| crystal | space group | case | method | remark | E_f [eV per atom] |
|---|---|---|---|---|---|
| hexagonal Nb4RuAlC2 | #187 | - | r²SCAN | - | -0.54 |
| tetragonal Fe2RuAl3 | #123 | - | r²SCAN | - | -0.39 |
| trigonal Hf4SnSe5Te5 | #156 | - | PET-MAD-S 1.6 (machine-learned potential) | doubtful: it includes the strain energy of another functional's geometry | -1.06 |
| orthorhombic Sr4AuCu3 | #25 | - | GGA-PBEsol | - | -0.21 |
| Ba3Ni | Cmmm | - | HSE | - | 0.04 |
| rhombohedral Ga7As4Sb3 | #146 | - | r²SCAN | - | -0.34 |
| tetragonal InGe2 | #139 | - | LDA | - | 0.22 |
| PdPt7Sn | Imm2 | - | r²SCAN | - | -0.18 |
| tetragonal NbCrPt6 | #123 | - | r²SCAN | - | -0.53 |
| rhombohedral Rb5CuBiSb | #160 | - | HSE | - | -0.37 |
| BaSrLaTaO6 | Cm | - | vdW-DF-C09 | doubtful: it includes the strain energy of another functional's geometry | -3.43 |
| orthorhombic TaNbMo2 | #47 | - | GGA-PBEsol | - | -0.09 |
| cubic Pt7Co | #225 | - | optB86b-vdW | - | -0.02 |
| RuCu8 | I4/mmm | - | PET-OMat-S (machine-learned potential) | - | 0.13 |
| tetragonal CoCu4 | #84 | - | r²SCAN | doubtful: it includes the strain energy of another functional's geometry | 0.11 |
| trigonal Ca3Y2MoO9 | #164 | - | HSE | - | -2.85 |
| Cs3AlF6 | I4/m | - | r²SCAN | - | -3.41 |
| hexagonal Cs2AgCuTe2 | #187 | - | r²SCAN | - | -0.72 |
| trigonal Cd3HfRh8 | #156 | - | r2SCAN+SOC | - | -0.24 |
| trigonal Ca2Al2Se3Te2 | #164 | - | PET-OMAD-S+D3(BJ) (machine-learned potential) | - | -1.16 |
| Sn2SSe | - | atomically thin sheet | PET-OMat-S (machine-learned potential) | - | -0.41 |
| rhombohedral W2MoCo | #166 | - | GGA-PBEsol | - | 0.36 |
| tetragonal Nb3B2 | #127 | - | r²SCAN | - | -0.72 |
| tetragonal Co8Ga | #139 | - | GAM | - | -0.08 |